First-principles data

formula & symmetry & system & functional & remark & net spin moment of the cell [μB] & largest spin moment on one atom [μB] \\
\hline
Sc5NCl8 & C2/m & neutral Sc vacancy (6-fold site), 28-atom cell & r2SCAN & doubtful: the moment doesn't fit the electron count, so bands are partly filled on this k-mesh & 1.667 & 0.133 \\